Computed values

* HfNi7As2 (#139): DFT (r2SCAN) field gradient Vzz (Hf) 0.52 ×10²¹ V/m², field gradient's asymmetry (Hf) 0.00, quadrupole coupling size (Hf) 42.8 MHz, highest NQR line (Hf) 9.16 MHz, field gradient Vzz (As) 2.45 ×10²¹ V/m², field gradient's asymmetry (As) 0.00
* Ca2La4Ti5O18 (#166): DFT (r2SCAN) field gradient Vzz (Ca) -0.30 ×10²¹ V/m², field gradient's asymmetry (Ca) 0.00, quadrupole coupling size (Ca) 0.291 MHz, highest NQR line (Ca) 0.062 MHz
* Rb3AsSe4 (#62): r2SCAN+rVV10 field gradient Vzz (As) 2.07 ×10²¹ V/m², field gradient's asymmetry (As) 0.88, quadrupole coupling size (As) 15.6 MHz, highest NQR line (As) 8.74 MHz
* ScNi2Ga2 (#139): DFT (r2SCAN) field gradient Vzz (Sc) 1.22 ×10²¹ V/m², field gradient's asymmetry (Sc) 0.00, quadrupole coupling size (Sc) 6.51 MHz, highest NQR line (Sc) 1.40 MHz
* LaCuAsF (#129): DFT (r2SCAN) field gradient Vzz (La) 3.66 ×10²¹ V/m², field gradient's asymmetry (La) 0.00, quadrupole coupling size (La) 18.2 MHz, highest NQR line (La) 3.91 MHz, field gradient Vzz (Cu) 0.26 ×10²¹ V/m², field gradient's asymmetry (Cu) 0.00
* YbBr3 (#148): r2SCAN+rVV10 field gradient Vzz (Br) -11.6 ×10²¹ V/m², field gradient's asymmetry (Br) 0.28, quadrupole coupling size (Br) 86.4 MHz, highest NQR line (Br) 43.8 MHz
* wolframite-type NiMoO4: r2SCAN+U field gradient Vzz (Ni) -0.39 ×10²¹ V/m², field gradient's asymmetry (Ni) 0.51, quadrupole coupling size (Ni) 1.53 MHz, highest NQR line (Ni) 0.798 MHz, field gradient Vzz (Mo) 10.1 ×10²¹ V/m², field gradient's asymmetry (Mo) 0.88
* LaMg2N2 (#164): DFT (r2SCAN) field gradient Vzz (La) -15.3 ×10²¹ V/m², field gradient's asymmetry (La) 0.00, quadrupole coupling size (La) 76.3 MHz, highest NQR line (La) 16.3 MHz, field gradient Vzz (Mg) 1.04 ×10²¹ V/m², field gradient's asymmetry (Mg) 0.00
* Sc3Ni2CuZn3 (#189): DFT (r2SCAN) field gradient Vzz (Sc) 1.28 ×10²¹ V/m², field gradient's asymmetry (Sc) 0.32, quadrupole coupling size (Sc) 6.79 MHz, highest NQR line (Sc) 1.44 MHz, field gradient Vzz (Ni) 6.00 ×10²¹ V/m², field gradient's asymmetry (Ni) 0.00
* MgZn2BeO4 (#121): DFT (r2SCAN) field gradient Vzz (O) -3.10 ×10²¹ V/m², field gradient's asymmetry (O) 0.16, quadrupole coupling size (O) 1.92 MHz, highest NQR line (O) 0.572 MHz
* MnCu8 (#139): DFT (r2SCAN) field gradient Vzz (Mn) -0.69 ×10²¹ V/m², field gradient's asymmetry (Mn) 0.00, quadrupole coupling size (Mn) 5.53 MHz, highest NQR line (Mn) 1.66 MHz
* Sc3RhPd2Ga3 (#189): DFT (r2SCAN) field gradient Vzz (Sc) -0.60 ×10²¹ V/m², field gradient's asymmetry (Sc) 0.03, quadrupole coupling size (Sc) 3.20 MHz, highest NQR line (Sc) 0.686 MHz, field gradient Vzz (Rh) 8.27 ×10²¹ V/m², field gradient's asymmetry (Rh) 0.00